Computed values

Compound & Space group & Method & Result \\
\hline
MnCuGe & F-43m & DFT (PBE) & largest atomic moment 3.67 μB; magnetisation 0.96 T; size of the spin polarisation at Fermi level 43 %; lead of parallel spins over the best other order 124 meV per magnetic atom \\
triclinic PClF$_{2}$ & P$\bar{1}$, #2 & r2SCAN+D4 & formation energy -1.92 eV per atom \\
cubic Cs$_{2}$BiTaO$_{6}$ & Fm$\bar{3}$m, #225 & HSE06 hybrid DFT & volume 14.6 Å³ per atom \\
monoclinic Ra$_{2}$SrMoO$_{6}$ & C2/m, #12 & HSE06 with spin-orbit coupling & excess of the least direct gap over the band gap by HSE06 with spin-orbit coupling 0.02 eV; narrowing of HSE06's band gap by spin-orbit coupling 0.00 eV \\
monoclinic VReSn$_{2}$As$_{2}$ & P2$_{1}$/m, #11 & r2SCAN meta-GGA & formation energy -0.07 eV per atom \\
orthorhombic IrO(OH) & Pmn2$_{1}$, #31 & r2SCAN+U & formation energy -0.89 eV per atom \\
Na2Li2B2O5 & Cmcm & HSE06 hybrid DFT & calculated band gap 6.26 eV \\
BiTeI & P3m1 & r2SCAN+D4 & exfoliation energy 12.4 meV/Å² \\